{"compound": "chlorine transfer from adsorbed SiCl₂N(CH₃)₂ to the Si-terminated HfSi(210) surface (b < c < a setting) to form adsorbed SiClN(CH₃)₂", "method": "rev-vdW-DF2", "Si-Cl distance in the transition state (breaking bond) [Å]": 2.55, "magnitude of the transition state's imaginary frequency (rigid slab) [cm-1]": 63, "net Bader charge on the adsorbate in the transition state [e]": -0.82, "zero-point correction to the forward barrier [eV]": -0.01}